Simulation summary

compound  space group  method  lowest plasma frequency of any direction [eV]  highest plasma frequency of any direction [eV]  plasma frequency along a [eV]  plasma frequency along b [eV]  plasma frequency along c [eV]  root-mean-square Fermi velocity [10⁵ m/s]
V5CuB6  Amm2, no. 38  r2SCAN meta-GGA  1.94  4.04  4.04  3.48  1.94  2.75